Computed values

Si(100)-(2×1):F with one F on each dimer atom, etch step (*Si)2(*SiF)GeF + HF(g) → (*Si)2GeF2 + *SiHF (HF breaking the Ge-Si dimer bond; Ge in place of the reacting Si atom), surface unit cell of 1.18 nm² by r²SCAN+rVV10 => Ge-F distance at the transition state (a bond that the reaction forms) 2.09 Å, Si-H distance at the transition state (a bond that the reaction forms) 2.11 Å, F-H distance at the transition state (a bond that the reaction breaks) 1.01 Å, Ge-Si distance at the transition state (a bond that the reaction breaks) 3.14 Å, lower bound on the transition state's imaginary frequency 226 cm-1
Si0.5Ge0.5(100) (2×1) reconstruction with one F on each atom of the dimers, etch step F(g) → F (on its neighbour Ge), with none of the surface's bonds parted (the first reaction of F• near the Ge-Ge back bond of (*Ge)GeF3; once the site has reacted with 2 F2), surface unit cell of 1.22 nm² by r²SCAN+rVV10 (remark: its electronic state is in doubt; one random arrangement of the alloy; the etchant has already bound at the start; the saddle may be that of another motion) => Ge-F distance at the transition state (a bond that the reaction forms) 1.94 Å, lower bound on the transition state's imaginary frequency 114 cm-1